Computed values

Within PET-OMAD-S (machine-learned potential), Mg6SSe2Te3 [Cm] is found to have a shear modulus (Hill average) of 12.58 GPa, a Young's modulus (Hill average) of 34.18 GPa and a highest zone-centre vibration of the computed cell of 319.5 cm⁻¹.
LiGaSi [F-43m] was studied in r2SCAN (remark: doubtful: differences from other cells or methods may come from unequal k-meshes, smearings or other settings), where its shear modulus (Hill average) equals 52.55 GPa, its Young's modulus (Hill average) equals 124.3 GPa, its elastic constant C11 equals 120.9 GPa, its elastic constant C12 equals 37.46 GPa and its elastic constant C44 equals 61.33 GPa.
Within SevenNet-l3i5+D3(BJ) (machine-learned potential), ZnSn₃O₄ [Pmm2, #25] is found to have a shear modulus (Hill average) of 17.28 GPa and a Young's modulus (Hill average) of 43.69 GPa.
NiCoFe [P3m1, #156] was studied in PET-OMat-S (machine-learned potential), where its shear modulus (Hill average) equals 56.37 GPa, its Young's modulus (Hill average) equals 152.1 GPa, its elastic constant C11 equals 289.3 GPa, its elastic constant C12 equals 138.9 GPa, its elastic constant C13 equals 84.43 GPa and its elastic constant C33 equals 316.0 GPa. Experiment gives NiCoFe (Fm-3m) a shear modulus of 60 GPa (polycrystal) and a Young's modulus of 162 GPa (polycrystal).
Within PET-OMat-S+D3(BJ) (machine-learned potential), In₄TeSe₂S [Pm, #6] is found to have a shear modulus (Hill average) of 13.07 GPa, a Young's modulus (Hill average) of 33.52 GPa and a Poisson's ratio (Hill average) of 0.282.
Within LDA, chalcopyrite ZnSiP₂ [I4̄2d, #122] is found to have a shear modulus (Hill average) of 58.60 GPa, a Young's modulus (Hill average) of 146.7 GPa, an elastic constant C11 of 153.0 GPa, an elastic constant C12 of 69.27 GPa, an elastic constant C13 of 72.89 GPa and an elastic constant C33 of 151.4 GPa.
Al₃InSc₄N₈ [P2/m, #10] was studied in PET-OMAD-S (machine-learned potential), where its shear modulus (Hill average) equals 149.9 GPa and its Young's modulus (Hill average) equals 359.5 GPa.
Al₂In₃P₅ [Imm2, #44] was studied in GFN1-xTB (tight binding), where its shear modulus (Hill average) equals 29.99 GPa, its Young's modulus (Hill average) equals 78.53 GPa, its highest zone-centre vibration of the computed cell equals 400.4 cm⁻¹, its Poisson's ratio (Hill average) equals 0.309, its Vickers hardness (empirical estimate) equals 4.528 GPa and its longitudinal speed of sound in a polycrystal equals 5.343 km/s.
Within PET-OMat-S (machine-learned potential), Si₅GeSn₄ [R3m, #160] is found to have a shear modulus (Hill average) of 36.36 GPa, a Young's modulus (Hill average) of 89.36 GPa, an elastic constant C11 of 108.8 GPa, an elastic constant C12 of 32.32 GPa, an elastic constant C13 of 23.77 GPa and an elastic constant C33 of 116.8 GPa.
Within PBE, Al₂In₃PAs₄ [R3m, #160] is found to have a shear modulus (Hill average) of 30.70 GPa, a Young's modulus (Hill average) of 78.10 GPa, an elastic constant C11 of 102.6 GPa, an elastic constant C12 of 35.98 GPa, an elastic constant C13 of 30.48 GPa and an elastic constant C33 of 114.7 GPa.
ilmenite-type TiNiO₃ was studied in CHGNet 0.3.0 (machine-learned potential), where its shear modulus (Hill average) equals 55.56 GPa, its Young's modulus (Hill average) equals 148.1 GPa, its elastic constant C11 equals 245.6 GPa, its elastic constant C12 equals 132.3 GPa, its elastic constant C13 equals 101.5 GPa and its elastic constant C33 equals 185.9 GPa.
Within PBEsol, SnSiGe₂ [Cm, #8] is found to have a shear modulus (Hill average) of 29.57 GPa, a Young's modulus (Hill average) of 75.91 GPa, an energy of mixing from SnSi3 and SnGe3 in the Fmm2 structure of 8.021 meV/atom, a Poisson's ratio (Hill average) of 0.284, a Vickers hardness (empirical estimate) of 4.465 GPa and a longitudinal speed of sound in a polycrystal of 4.595 km/s.